LaRhSiP (space group P4/nmm); HSE06; DOS within ~0.2 eV of E$_{F}$ 0.315 states/eV per atom; shear modulus (VRH average) 62.36 GPa; Young's modulus (Voigt–Reuss–Hill average) 157.1 GPa; elastic stiffness constant C$_{11}$ 209.3 GPa; elastic stiffness constant C$_{12}$ 96.71 GPa; elastic stiffness constant C$_{13}$ 51.14 GPa
Pt$_{2}$Sn$_{3}$ (space group P2$_{1}$/m, No. 11), +3% biaxial strain in the (010) plane, other dimensions held; BEEF-vdW; DOS within ~0.2 eV of E$_{F}$ 0.450 states/eV per atom; E$_{strained}$ − E$_{unstrained}$ 17.96 meV atom⁻¹; mean in-plane stress (negative in compression) 3.594 GPa
IrCoGa$_{2}$ (space group P4/mmm, No. 123); HSE12s; DOS within ~0.2 eV of E$_{F}$ 0.185 states/eV per atom; near-E$_{F}$ spin polarization -12.76 %; largest atomic spin magnetic moment 1.588 μB
ZrSnS$_{4}$ (space group C2/m, No. 12), on the lattice of ZrTiS4; LDA; DOS within ~0.2 eV of E$_{F}$ 0.148 states/eV per atom
Sr2Pd2Al (space group Fdd2), +2% biaxial strain in the (001) plane; SCAN; DOS within ~0.2 eV of E$_{F}$ 0.504 states/eV per atom
HfZrTiTe6 (space group Cm), +1% uniaxial strain along [010]; HSE06+D3(BJ); DOS within ~0.2 eV of E$_{F}$ 0.169 states/eV per atom
MnFe$_{3}$Si$_{4}$ (space group R3, No. 146), +1.6% biaxial strain in the (0001) plane; v2-sregTM; DOS within ~0.2 eV of E$_{F}$ 0.511 states/eV per atom; near-E$_{F}$ spin polarization -64.96 %; largest atomic spin magnetic moment 0.922 μB
CrCo$_{2}$Ge (space group P4/mmm, No. 123), at 6 GPa; MS-B86bl; DOS within ~0.2 eV of E$_{F}$ 0.337 states/eV per atom; average band velocity magnitude at E$_{F}$ 3.329 10⁵ m/s; near-E$_{F}$ spin polarization 95.15 %; largest atomic spin magnetic moment 2.150 μB
KNp$_{2}$Te$_{6}$ (space group Immm, No. 71), +3% biaxial strain in the (001) plane, other dimensions held; r²SCAN+SOC; DOS within ~0.2 eV of E$_{F}$ 0.609 states/eV per atom; max. abs. orbital moment on a single atom 1.496 μB
Nb$_{3}$WAl$_{2}$B$_{2}$ (space group P3m1, No. 156); LDA; DOS within ~0.2 eV of E$_{F}$ 0.363 states/eV per atom
Pt8Al (space group I4/mmm), -3% uniaxial strain along [001]; LDA; DOS within ~0.2 eV of E$_{F}$ 0.886 states/eV per atom; E$_{strained}$ − E$_{unstrained}$ 6.088 meV atom⁻¹; uniaxial stress (tension positive) -4.250 GPa
ZrCd$_{3}$ (space group Pm$\bar{3}$m, No. 221); HSE06; DOS within ~0.2 eV of E$_{F}$ 0.619 states/eV per atom; average band velocity magnitude at E$_{F}$ 5.392 10⁵ m/s
BaSbAs$_{2}$ (space group C2/m, No. 12), +4.5% shear strain between [010] and [100]; MS-B86bl; DOS within ~0.2 eV of E$_{F}$ 0.059 states/eV per atom
SnTe$_{2}$ (space group P6$_{3}$mc, No. 186); rMS-RPBEl; DOS within ~0.2 eV of E$_{F}$ 0.426 states/eV per atom
SrCaMg2Ag4 (space group Pmm2), +1.2% biaxial strain in the (010) plane; r2SCAN; DOS within ~0.2 eV of E$_{F}$ 0.444 states/eV per atom; E$_{strained}$ − E$_{unstrained}$ 1.281 meV atom⁻¹; mean in-plane stress (negative in compression) 0.783 GPa
MnFePd2 (space group I4/mmm); r2SCAN (remark: not the ground state); DOS within ~0.2 eV of E$_{F}$ 0.575 states/eV per atom; average band velocity magnitude at E$_{F}$ 3.992 10⁵ m/s; near-E$_{F}$ spin polarization -62.88 %; shear modulus (VRH average) 55.68 GPa; Young's modulus (Voigt–Reuss–Hill average) 149.2 GPa; elastic stiffness constant C$_{11}$ 205.0 GPa
Cu$_{8}$SnGe (space group P422, No. 89), +1% uniaxial strain along [110], other dimensions held; LDA; DOS within ~0.2 eV of E$_{F}$ 0.255 states/eV per atom
D019 WIr$_{3}$, -1.6% biaxial strain in the (11-20) plane; PBEsol; DOS within ~0.2 eV of E$_{F}$ 0.514 states/eV per atom; E$_{strained}$ − E$_{unstrained}$ 18.77 meV atom⁻¹; mean in-plane stress (negative in compression) -13.34 GPa
Fe$_{6}$Si (space group R$\bar{3}$m, No. 166), no spin; rSCAN; DOS within ~0.2 eV of E$_{F}$ 2.473 states/eV per atom
Au4SnSb (space group P4mm); r2SCAN; DOS within ~0.2 eV of E$_{F}$ 0.288 states/eV per atom
CaCoNiGe$_{2}$ (space group I$\bar{4}$m2, No. 119), -3% biaxial strain in the (001) plane, other dimensions held; r2SCAN; DOS within ~0.2 eV of E$_{F}$ 0.436 states/eV per atom; near-E$_{F}$ spin polarization 23.84 %; largest atomic spin magnetic moment 0.900 μB
CaNbS3 (space group Pm-3m); PBEsol; DOS within ~0.2 eV of E$_{F}$ 0.279 states/eV per atom
L12 TiCo3 (space group Pm-3m), +3% biaxial strain in the (110) plane, other dimensions held; LDA+SOC; DOS within ~0.2 eV of E$_{F}$ 1.519 states/eV per atom; largest atomic spin magnetic moment 0.943 μB; max. abs. orbital moment on a single atom 0.056 μB
FeCo$_{3}$Ni$_{3}$ (space group R3m, No. 160); PBEsol; DOS within ~0.2 eV of E$_{F}$ 1.161 states/eV per atom; near-E$_{F}$ spin polarization -65.27 %; largest atomic spin magnetic moment 2.236 μB